Computed values

With RPBE-D3//r2SCAN+rVV10, we obtain for HCOOH on fluorinated m-HfO$_2$($\bar{1}$11), surface F density 18.3 × 10¹⁴ cm⁻² (molecularly adsorbed at 0.76 per nm²) (remark: not checked against measurements; the surface is metastable, as it has a lower form; a bond of the surface opens) an E$_{slab}$+ads − E$_{slab}$ − E$_{ads}$,free of -0.73 eV.
With RPBE//rev-vdW-DF2, we obtain for an adlayer of IrCp on Ir(211) (1.09 nm² cell) (remark: not checked against measurements; a forced packing, past saturation) a ΔE$_f$ per adsorbate at 5.5 nm^-2 vs. Ir(s), CH$_4$(g), H$_2$(g), mean of 8.13 eV.
Calculations on monolayer H-WTe2 on a polar monolayer of α-In2Se3 (2×2 on √3×√3 cells, rotated by 30°, the polar layer strained to fit, the polar layer's dipole towards H-WTe2, which lies on its fourfold side) with rev-vdW-DF2 with spin-orbit coupling (remark: not checked against measurements) yield a valence band maximum relative to the vacuum above (at K in the supercell's folded zone) of -4.646 eV, a wavefunction weight on layer 1 from the bottom at the valence band edge E$_v$ of 0.00 %, a wavefunction weight on layer 2 from the bottom at the valence band edge E$_v$ of 100 %, a conduction band minimum at the supercell Γ point relative to the vacuum level above of -4.316 eV, a projected weight of the lowest-energy conduction band state on layer 1 from the bottom of 82 % and a projected weight of the lowest-energy conduction band state on layer 2 from the bottom of 18 %.
Calculations on a Rh-on-Si antisite defect in RhSi in #62 with PBEsol + defect scattering theory (remark: not checked against measurements; only the initial slope, as a whole at.% may add far less) yield a Tr(Δρ$_0$)/(3c) (c → 0) of 274 μΩ cm per at.%.
With RPBE//rev-vdW-DF2, we obtain for CHCCCH$_2$CHCO_ads on rhodium (211) (remark: the same calculation in rev-vdW-DF2 missed its lab check) a formation energy taking CH$_4$(g), H$_2$O(g) and H$_2$(g) as reference states of 8.21 eV.
With rev-vdW-DF2, we obtain for a (101) slab of Ni$_2$Si in #62 (outer planes as cut: Ni/Si/Ni/Ni at depths of 0.0/0.3/0.5/0.6 Å, axes: 5.0 × 3.7 × 7.0 Å) (remark: not checked against measurements) a surface energy of 2.12 J m-2.
With rev-vdW-DF2, we obtain for MoO2Cl2 adsorbed on Si-terminated hexagonal MoSi2(10-11) (remark: this method missed its lab check) a chemisorption or physisorption energy (negative if bound) of -3.31 eV and a ΔE$_{form}$ (ref. Mo(s), HCl(g), H$_2$O(g), H$_2$(g)) of -3.82 eV.
Calculations on B2 LaZn (r2SCAN-optimized geometry) with r2SCAN (remark: the lattice has imaginary phonons at 295 K in one or more functionals) yield a ρ₀ × λ, isotropic constant electron mean free path of 12.1 ×10⁻¹⁶ Ω m².
Calculations on an O atom (bonded to 3 In; to 3 In and 1 Ga without the defect; 3.99 Å from the defect) at an O vacancy holding one H (charge +1; as H on metal; the missing O was bonded to 3 In and 1 Ga; nearest metals In at 1.9 Å, In at 2.5 Å, In at 2.6 Å, Ga at 2.7 Å and Zn at 3.0 Å) in a-InGaZnO (In:Ga:Zn = 1:2:1) with HSE06 on r2SCAN geometries (remark: such values missed their lab check; a learned potential made the glass; includes a lasting rearrangement of the glass) yield an electric quadrupole coupling constant C_Q of the O-17 nucleus of 4.42 MHz.
Calculations on the second transition state in the aqueous cleavage of the Si-Si bond of Si(OH)3-SiH3 (a cluster model of silicon) by H2F3⁻ (3 further explicit waters, etchant at 1 mol/L, associative path; at this point: Si-Si breaks and 4 H transfers) with B3LYP-D4/C-PCM yield a silicon–silicon separation along the bond to the leaving group of 3.353 angstrom and a magnitude of the imaginary frequency ν‡ of 64 cm⁻¹.
With PBE0-D3(BJ), we obtain for the gas-phase reaction Ag(hfac)(thf) → Ag(hfac) + THF (hfac: hexafluoroacetylacetonato, thf: tetrahydrofuran) an Ag-O bond distance to the departing ligand in the reactant complex of 2.242 angstrom, a total WMBO to the leaving ligand of 0.19, a relaxed force constant of the breaking bond of 67 N/m, a q$_{Bader}$(leaving ligand) in the reactant of 0.09 e and a vertical electronic dissociation energy (unrelaxed fragments) of 91 kJ/mol.
Calculations on the reaction MoF5* + H2 → MoHF4* + HF on β-Si3N4(0001) with 6.0 OH and 6.0 NH per nm², carrying the product of O-H* + MoF6 → O-MoF5* + HF (1.50 nm² cell, gas at 10 Pa) with transition-state theory on optB88-vdW//r2SCAN+rVV10 (remark: not checked against measurements; the slab has a lower form) yield a log10(r$_{net}$ / s⁻¹) per site at 150 °C, competing reactions neglected of -15.5, a log10(r$_{net}$ / s⁻¹) per site at 250 °C, competing reactions neglected of -12.1, a log10(r$_{net}$ / s⁻¹) per site at 350 °C, competing reactions neglected of -9.8 and a log10(r$_{net}$ / s⁻¹) per site at 450 °C, competing reactions neglected of -8.2.
With ωB97M-V without VV10//ωB97X-D3(BJ), we obtain for gaseous [CuBr]2 (name: copper monobromide dimer) a molecular dipole moment of 0.00 D.
Calculations on the ligand transfer F* + Si(CH3)4 → CH3* + SiF(CH3)3, which hands CH3 to a top Hf atom (originally bonded to 6 F) on amorphous HfF4 (1.39 nm² cell) with transition-state theory on rev-vdW-DF2//r2SCAN+rVV10 (remark: r2SCAN+rVV10 missed its lab check on barriers; one site of one small amorphous model; the barrier may be largely the molecule's release from another site) yield a log10(k/s⁻¹) from the adsorbed state at 150 °C of -4.3, a log10(k/s⁻¹) from the adsorbed state at 250 °C of -1.3 and a log10(k/s⁻¹) from the adsorbed state at 350 °C of 0.7.
With HSE06 on r2SCAN geometries, we obtain for a Zn atom (bonded to 4 O; 2.37 Å from the defect) at interstitial H (charge +1; as a hydroxyl; nearest metals Zn at 2.4 Å, Zn at 2.4 Å, Zn at 2.5 Å, Zn at 2.7 Å and Zn at 2.8 Å) in a-InGaZnO (In:Ga:Zn = 1:1:4) (remark: such values missed their lab check; a learned potential made the glass) a C_Q(⁶⁷Zn) of -28.9 MHz.
With r2SCAN, we obtain for a-ZrO$_2$/a-Al$_2$O$_3$ interface with a nearby oxygen vacancy (layer: amorphous ZrO$_2$, distance from interface 2: 0.6 Å, bonded atoms: 1 Al + 3 Zr) (remark: one site in one model; shallow levels aren't counted; a nearby site is lower; a lower state of another sort isn't counted; a lower structure may be missing) a most stable defect charge state with the Fermi energy at the amorphous ZrO$_2$ valence-band edge of 2 e and a stable charge state at the CBM of amorphous ZrO$_2$ of 0.00 e.
With r2SCAN + Boltzmann transport with electron-phonon scattering, we obtain for Mg$_2$Rh in #139 (remark: this method missed its lab check on Hall coefficients for a constant mean free path) a weak-field ordinary Hall coefficient at 295 K with the magnetic field along the a axis of 0.584 ×10⁻¹⁰ m³/C, an ordinary part of the weak-field Hall coefficient at 295 K for H//c (R$_H$ < 0 if electron-like) of 2.39 ×10⁻¹⁰ m³/C, a direction-averaged ordinary low-field Hall coefficient R$_H$ at 295 K (negative for electrons) of 1.19 ×10⁻¹⁰ m³/C and a phonon-limited μ$_H$ at 295 K (from directional averages) of 20 cm2/V·s.
With transition-state theory on r2SCAN+rVV10, we obtain for the reaction [C4H9S]* + HfCp(NMe2)3 → NMe2* + [C4H9S]Hf(C5H5)(NMe2)2 (HfCp(NMe2)3 = (cyclopentadienyl)tris(dimethylamido)hafnium) at a full inhibitor layer of butanethiol (bound by BuSH → C4H9S* + ½ H2; 6.1 per nm²) on bare Cu(111) (1.48 nm² cell, gas at 10 Pa) (remark: not checked against measurements; a structure isn't fully relaxed; a surface atom is drawn up, over an unknown barrier; an inhibitor lifts off the surface, over an unknown barrier; from a constrained structure, not a true saddle; with estimated vibrations) a base-10 logarithm of the Arrhenius A factor for reaction from the adsorbed precursor state in s⁻¹ at 250 °C of 12.7 and a decadic logarithm of the rate coefficient in s⁻¹ for reaction out of the adsorbed state at 250 °C of -22.5.
Calculations on the reaction Si-H* + Ru(tmm)(CO)3 → Si-Ru(CO)3(tmm·H)* (Ru(tmm)(CO)3 = tricarbonyl(trimethylenemethane)ruthenium) on Si(100)-(2×1), with one H on each dimer atom (1.18 nm² cell, gas at 10 Pa) with transition-state theory on r2SCAN+rVV10 (remark: this method missed its lab check on sticking probabilities; from a constrained structure, not a true saddle; with estimated vibrations) yield an Arrhenius parameter E$_a$ for the rate constant from the adsorbed state at 250 °C of 1.51 eV, a base-10 logarithm of the Arrhenius A factor for reaction from the adsorbed precursor state in s⁻¹ at 250 °C of 13.8, a decadic logarithm of the rate coefficient in s⁻¹ for reaction out of the adsorbed state at 250 °C of -0.7, a common logarithm of the rate coefficient for the reverse process (per second) at 250 °C of -2.4 and a log10(r$_{fwd}$ / s⁻¹) per site at 250 °C, reverse reaction neglected of -10.8.
Calculations on bcc Mo(211) with a single Ta adatom per supercell (slab cell with in-plane area A = 146 Å^2) with LAK + Boltzmann transport (remark: the same calculation in r2SCAN missed its lab check) yield a diffusivity of surface scattering, 1 - p (0 if perfectly specular) of 0.614, a resistivity size-effect coefficient per surface, Δρ × t, thick-film limit, average over current directions of 7.28 μΩ cm nm, a (ρ$_{film}$ − ρ$_0$)·t/2 for a thick film with two identical surfaces, j ∥ [1$\bar{1}$$\bar{1}$] of 6.74 μΩ cm nm, a (ρ$_{film}$ − ρ$_0$)·t/2 for a thick film with two identical surfaces, j ∥ [01$\bar{1}$] of 7.83 μΩ cm nm, a per-defect diffuse scattering cross section of 36.5 Å² and an increase in ρt over the clean surface, normalized to 1 defect per nm² of 4.33 μΩ cm nm.
With ωB97M-V//ωB97X-D3(BJ), we obtain for gaseous AlMe3(OMe2) (name: (dimethyl ether)trimethylaluminium) (remark: not checked against measurements; spin-contaminated) a VDE (fragmented anion, loosely held together) of 4.15 eV.
Calculations on a C-on-Si antisite defect paired with an O atom occupying a C lattice site in 4H-SiC (ground-state configuration in each charge state) with DD-r2SCAN (remark: not checked against measurements) yield a charge-state transition level (+/0) referenced to the VBM of 2.71 eV, a pressure coefficient of the (+1/0) charge transition level with respect to the valence band edge of 1 meV/GPa and a pressure coefficient of E$_C$ − ε(+1/0) of 2 meV/GPa.
Calculations on atomic O adsorbed on fluorinated α-Al2O3(0001), with 15.3 bridging F per nm² (coverage 0.73 per nm², reacted: OF (with F from the surface, on Al)) with rev-vdW-DF2//r2SCAN+rVV10 (remark: not checked against measurements; other products may be lower) yield a reactive chemisorption energy, gas-phase reference (negative = exothermic) of -0.63 eV.
With harmonic transition-state theory on rev-vdW-DF2, we obtain for the reaction Al(Me-amd)Cl2* → Al(Me-amd)Cl* + Cl* on Al-terminated RuAl(100) (Me-amd: N,N'-dimethylacetamidinate) (remark: this method missed its lab check on barriers) a log10 of the rate constant of the forward reaction in s⁻¹ at 200 °C of 8.6, a log10 of the rate constant of the forward reaction in s⁻¹ at 300 °C of 9.5, a log10 of the rate constant of the forward reaction in s⁻¹ at 400 °C of 10.1, a log10 k$_b$ (s⁻¹ per site, unit coverages) at 300 °C of 12.6 and a log10 of the reactive sticking coefficient at 300 °C of 0.0.
Calculations on the gas-phase reaction GeF4(SMe2) → GeF4 + Me2S with a collision-limit estimate on ωB97M(2)//PBE0-D3(BJ) (remark: not checked against measurements; at the collision or kT/h limit) yield a log10 of an upper bound on the high-pressure rate constant in s⁻¹ at 200 °C of 13.0 and a log10 of an upper bound on the high-pressure rate constant in s⁻¹ at 300 °C of 13.1.
With HSE06+rVV10 on r2SCAN+rVV10 geometries, we obtain for one Mo atom on free-standing monolayer 1H-MoSe2 with a vacancy of one Mo and three of its Se neighbours (cut from the upper face) (remark: the same calculation in r2SCAN+rVV10 missed its lab check; a lower path may be missing) an energy at the penetration transition state, referenced to the free atom of -5.25 eV and an energy change from an adatom on the pristine sheet to the transition state for crossing the sheet of -4.24 eV.
Calculations on the 21 non-hydroxyl O atoms (those within 4 Å of the defect) at an O vacancy holding two H (charge +2; as one H on metal and a hydroxyl; the missing O was bonded to 3 Ga; nearest metals Ga at 1.6 Å, Ga at 2.0 Å, Ga at 2.3 Å, Zn at 3.1 Å and Ga at 3.2 Å) in amorphous Ga-Zn-O with Ga:Zn = 2:1 with r2SCAN (remark: not checked against measurements; a learned potential made the glass; without the cell's charged background, about 0.2 eV higher per unit of positive charge) yield a mean initial-state ΔE$_B$(O 1s) relative to the same atoms with no defect of 0.34 eV.
Calculations on an O atom (neighbours Ga at 1.89 Å (which has 5 O), In at 2.13 Å (5 O), In at 2.14 Å (6 O)) in amorphous In-Ga-O with In:Ga = 1:1 (sample 4, generated by quenching, no defect introduced, smeared by 1 eV, energy axis anchored to the peak position measured for ZnO) with LAK with a full core hole on r2SCAN geometries (remark: not checked against measurements; a learned potential made the glass) yield an O K-edge XAS peak cross-section (1st of 3 peaks) of 1.01 Mb, a maximum cross-section σ$_{max}$ of O K-edge absorption peak 2 of 3 of 0.71 Mb and an O K-edge XANES peak cross-section (peak 3 of 3) of 0.57 Mb.
Calculations on the gas-phase dissociative electron attachment e⁻ + SnMe2I → SnMe2 + I⁻ with PBE0-D3(BJ)//ωB97X-D3(BJ) (remark: not checked against measurements) yield a thermodynamic threshold energy at 0 K of -1.00 eV.
With r2SCAN+rVV10, we obtain for the reaction Hf(NMe2)4 → C8H23HfN4* + H* (by C-H scission; Hf(NMe2)4 = tetrakis(dimethylamido)hafnium) at a full inhibitor layer of 3-hexyne (bound by hexyne → C6H9* + ½ H2; 3.4 per nm²), less one molecule per cell, on bare cobalt(0001) (supercell area of 1.47 nm²) a reacting C-H distance at the transition state of 1.73 angstrom, a reacting H-Co distance at the transition state of 1.59 angstrom and a reacting C-Co distance at the transition state of 2.35 angstrom.
With r2SCAN, we obtain for Mn on Zn's site at the I2 stacking fault on (0001) in ZnO in P63mc (charge 0) (remark: not checked against measurements) a ΔE$_{seg}$ (site adjacent to the fault plane, nearest position, negative = segregation favored) of -0.024 eV and a Δγ per 1% of sites (dilute random solution estimate) of -0.3 mJ/m².
Calculations on gaseous NEt2 (name: diethylaminyl radical) with ωB97X-D3(BJ) yield a zero-point vibrational energy (ZPVE) of 3.682 eV.